1. [(CH3)3C]2Si(CH3)OCH3 at a process temperature of 200 °C: B3LYP-D3(BJ) energy of the transition state on the oxide 1.13 eV, reaction energy on the oxide surface -0.45 eV
2. MeSn(NMe2)2(NHiPr) at 150 °C: our DFT code (PBE-D3) energy of the transition state on the oxide -0.66 eV, reaction energy on the oxide surface -0.64 eV, log₁₀(selectivity for oxide) 4.61, base-10 logarithm of the exposure in Pa·s needed to coat the hole 1.51, log10 fractional coverage, slower-reacting surface -0.11
3. BCl2(OMe), 100 °C: PySCF (B3LYP, small basis) energy of the transition state on the oxide 0.49 eV, reaction energy on the oxide surface -0.44 eV, log₁₀(selectivity for oxide) -4.50
4. N-(trimethylsilyl)dimethylamine at 200 °C: our DFT code (PBE-D3) energy of the transition state on the oxide 0.20 eV, reaction energy on the oxide surface -0.72 eV
5. SiMe3(N1CCC1), 200 °C: our DFT code (PBE-D3) energy of the transition state on the oxide 0.22 eV, reaction energy on the oxide surface -0.65 eV
6. dimethoxydimethylgermane at 430 °C: our DFT code (PBE-D3) energy of the transition state on the oxide 0.25 eV, reaction energy on the oxide surface -0.20 eV, log₁₀(selectivity for oxide) 1.04, base-10 logarithm of the exposure in Pa·s needed to coat the hole 4.96, log10 fractional coverage, slower-reacting surface -0.61
7. bis(dimethylamino)dimethylsilane at 200 °C: our DFT code (PBE-D3) energy of the transition state on the oxide 0.25 eV, reaction energy on the oxide surface -0.68 eV, log₁₀(selectivity for oxide) 8.42
8. GeMe3(OMe), 200 °C: PySCF (B3LYP, small basis) energy of the transition state on the oxide 0.80 eV, reaction energy on the oxide surface -0.23 eV, log₁₀(selectivity for oxide) 7.66, log10 fractional coverage, slower-reacting surface -7.18
9. B(C(F)F)Cl₂ at 100 °C: B3LYP-D3(BJ) energy of the transition state on the oxide 0.12 eV, reaction energy on the oxide surface -0.73 eV
10. GeH₂Cl₂ (temp. 200°C): B3LYP-D3(BJ) energy of the transition state on the oxide 0.50 eV, reaction energy on the oxide surface 0.11 eV
11. boron compound B(SC(C)C)3 at 100°C: our DFT code (PBE-D3) energy of the transition state on the oxide 0.56 eV, reaction energy on the oxide surface -0.22 eV, log₁₀(selectivity for oxide) -3.35
12. BMe2(SMe), 150 °C: our DFT code (PBE-D3) energy of the transition state on the oxide 0.24 eV, reaction energy on the oxide surface -0.36 eV, log₁₀(selectivity for oxide) -0.09, base-10 logarithm of the exposure in Pa·s needed to coat the hole 5.51